First-principles data

amorphous multicomponent oxide with In, Ga and Zn cations in a mole ratio of 1:4:1, O atom (bonded to 1 In, 1 Ga and 1 Zn; 2.94 Å from the defect) at interstitial H (charge -1; as H on metal; nearest metals Zn at 1.7 Å, In at 1.8 Å, Ga at 2.8 Å, Ga at 2.9 Å and Ga at 3.4 Å) | r2SCAN (remark: such values missed their lab check; a learned potential made the glass; usually not the lowest form at this charge) | ¹⁷O quadrupolar coupling constant C_Q: 5.87 MHz | electric-field-gradient (EFG) asymmetry η: 0.61